Simulation summary

LDA on r²SCAN+rVV10 geometries gives a polar o-phase (Pca21) ZrO₂ (011) film with 6 layers of metal ions and vacuum on both sides (polar c axis, 1 O²⁻ moved from the negative face to the positive face per 1×2 surface supercell of 76 Å²) (remark: not checked against measurements; rough, as the bare film leaves this phase) an energy change from the bare film (per pair of charges put on the faces, negative if favorable) of 2.797 eV.